DFT results

Formula & Space group & System & Method & Remark & W_sep(with Mn) − W_sep(pure) per Mn atom for rigid cleavage [eV] & Maximum traction under rigid separation (estimated at the r2SCAN peak-traction opening) [GPa] & Relative change in maximum cleavage stress with respect to the pristine crystal, estimated at the separation where the r²SCAN traction peaks [%] \\
\hline
elemental rhodium & No. 225 & cleavage fracture on a (111) plane decorated with Mn_Rh substitutional defects, 1 Mn per 4 primitive in-plane unit cells (planar density 4.0 × 10¹⁴ cm⁻²), electrically neutral cell, fracture plane between layers initially 2.19 Å apart & r2SCAN+rVV10 on r2SCAN geometries & not checked against measurements; r2SCAN probably overstates the clean faces' magnetism & -0.20 & 35.3 & -4.8 \\